| Formula | Symmetry | Case | Method | Remark | Result |
|---|---|---|---|---|---|
| In₂Hf₅N₃ | R3̄m, rhombohedral | - | N12 | - | calculated band gap 0.0 eV |
| Li₂HCl | R3̄m, rhombohedral | (0001)-plane biaxial strain: +1% | PBEsol | - | volume 13 Å³/atom |
| Bi₂NiMn₆ | P6̄2m, hexagonal | - | PET-OMat-S (machine-learned potential) | doubtful: it relaxed to a cell whose proportions differ from the given one's by over 8% | volume 18 Å³/atom |
| MgScNO | Pbcm | - | r2SCAN | - | elastic Debye temperature 662.9 K |
| SnAg₂S₂Te | Imm2, orthorhombic | - | PBEsol0 | - | calculated smallest direct gap 1.548 eV |
| BiUTe | P4/nmm, tetragonal | +3% (001) biaxial strain, out-of-plane dimension fixed | PBEsol | - | density of states within about 0.2 eV of the Fermi level 2.624 states/eV per atom; spin polarisation near the Fermi level 90.64 %; largest spin moment on one atom 2.545 μB; energy relative to the unstrained cell 27.29 meV/atom; mean in-plane stress, positive in tension 4.763 GPa |
| IrTaGe | P4̄2m, tetragonal | - | BLYP | - | density of states within about 0.4 eV of the Fermi level 0.260 states/eV per atom |
| CdCa | Pnma, orthorhombic | - | AM05 | - | density of states within about 0.2 eV of the Fermi level 0.835 states/eV per atom |